Calculated properties

At the PBEsol level, Cd4 Co1 Cu3 (P4/mmm) shows a calculated density of 9.545 g/cm^3, an average nearest-neighbor distance of 2.699 Å, a cell parameter a of 4.416 Å, a unit-cell edge length c of 6.237 Å and an average distance d_avg from Cd to the 14 nearest atoms of 2.882 Å.